{"compound": "SnGe2C", "space_group": "P-6m2", "method": "PW91", "bulk modulus B [GPa]": 74}
{"compound": "Pb2GeSiO8", "space_group": "C2/m", "system": "on the lattice of Sn2GeSiO8", "method": "DFT (PBEsol)", "remark": "doubtful: a control may not isolate what it is meant to, or may not be quite as described", "computed band-gap energy [eV]": 0.69}